{"formula": "α-cristobalite SiO2(101) surface with a single-silanol density of 4.9 nm⁻²", "case": "reaction O-CrO2Cl* + H2O → O-CrO2(OH)* + HCl (co-reactant's ligand exchange; following O-H* + CrO2Cl2 → O-CrO2Cl* + HCl; the grafted Cr is bonded to one O of the surface), in-plane supercell area 1.63 nm²", "xc": "r2SCAN+rVV10", "remark": "not checked against measurements", "adsorption energy of the reactant before it reacts (negative values mean binding) [eV]": -0.67, "reaction energy from separated reactants to separated products [eV]": 0.22, "reaction energy for the lowest-energy site found, between separated reactants and separated products [eV]": 0.09, "reaction energy ΔE, separated reactants → adsorbed products (before desorption) [eV]": -0.16, "desorption energy of the gaseous product [eV]": 0.38}
{"formula": "hexagonal gallium(III) nitride", "case": "F–Sn complex (F_i–Sn_Ga), charge +1, spin 1/2, about C1 symmetry, nucleus: Ga with 4 N at 1.95 to 1.96 Å, 2.68 Å from the atom with the most spin", "xc": "r2SCAN on HSE06 geometries", "⁶⁹Ga quadrupole coupling constant [MHz]": -2.89, "net spin within the atom's Voronoi cell [electrons]": -0.003}
{"formula": "zinc-blende gallium(III) phosphide", "case": "vacancy–N complex (V_Ga–N_P), charge -1, C3v symmetry, atom: the defect's N, with 3 Ga as neighbours", "xc": "r²SCAN", "remark": "the cell may be too small", "single-atom spring constant k_max along the stiffest direction with all other atoms clamped [eV/Å²]": 18.8, "intermediate principal value of the onsite force-constant tensor Φ_ii (all other atoms clamped) [eV/Å²]": 18.8, "on-site IFC (softest axis, other atoms fixed) [eV/Å²]": 3.90}
{"formula": "pristine monoclinic HfO2(-111)", "case": "surface Hf atom (bonded to 6 O, and to N of the adsorbate; 0.8 Å below the adsorbate-free surface's top heavy atom; one of 2 alike) beside intact adsorbed Ta(NMe2)5, 0.76 nm⁻² coverage", "xc": "HSE06 ΔSCF on r2SCAN+rVV10 geometries", "remark": "its lab check passed, but had no case like this; partly dissociated, with a bond stretched by over 18%; less sure for a transition metal in a compound", "binding energy offset of the hafnium 4f7/2 photoemission peak from the substrate's own peak [eV]": -0.10}
{"formula": "free-standing (100) slab of nonpolar orthorhombic (Pbcn) ZrO2 with 6 cation layers", "case": "top and bottom surfaces each with 1 HF added per 29 Å², Miller indices of the 5.0 × 5.6 × 5.2 Å cell", "xc": "r2SCAN+rVV10", "remark": "not checked against measurements; the Pbcn crystal isn't quite a minimum", "mean d(M–O_4c) at the surface [Å]": 2.29, "mean QTAIM charge of surface O with 4 nearest-neighbour cations [e]": -1.39, "mean surface M–(μ_2-OH) distance [Å]": 2.14, "average net charge from Bader analysis of surface OH attached to 2 metal centers [e]": -0.65}
{"formula": "non-crystalline In–Ga–Zn oxide with [In]:[Ga]:[Zn] = 3:2:1", "case": "Zn atom (bonded to 4 O; 2.29 Å from the defect) at interstitial H (charge -1; as H on metal; nearest metals In at 1.9 Å, In at 1.9 Å, Zn at 2.3 Å, In at 2.7 Å and Ga at 3.3 Å)", "xc": "r²SCAN", "remark": "such values missed their lab check; a learned potential made the glass; usually not the lowest form at this charge; the sign means little, as η is near 1", "⁶⁷Zn C_Q [MHz]": -25.1, "quadrupole asymmetry parameter η": 0.97}
{"formula": "gaseous Y(NH2)(NEtMe)2", "case": "name: amidobis(ethylmethylamido)yttrium", "xc": "ωB97X-D3(BJ)", "zero-point energy correction [eV]": 6.646}
{"formula": "rutile TiO2", "sg": "P42/mnm", "case": "Y on Ti's site, charge 0, spin 1/2, about C1 symmetry, nucleus: Y with 6 O at 2.15 to 2.20 Å, part of the defect, 3.52 Å from the atom with the most spin", "xc": "r2SCAN on HSE06 geometries", "net spin within the atom's Voronoi cell [electrons]": 0.000}